Calculated properties

| formula | symmetry | functional | total solar absorptance of a smooth, flat surface [%] | −ε_1/ε_2 at 350 nm | principal plasma energy ratio ħω_p,mid/ħω_p,max |
|---|---|---|---|---|---|
| BaAg2Bi2 | #11 | r2SCAN+rVV10 | 50 | 0.20 | 0.99 |